DFT results

crystal  space group  system  functional  volume [Å³/atom]
tetragonal Hg2SbZr  I-4m2, no. 119  -  PET-MAD-S 1.6 (machine-learned potential)  22.2
LaPt2GeSb  P4/nmm  -  r²SCAN  21.1
tetragonal AgBaPb6  P4/mmm, no. 123  -  GGA-PBEsol  32.5
monoclinic Ta5W2  C2/m, no. 12  (001) in-plane biaxial strain of -1%  EAM (force field)  17.1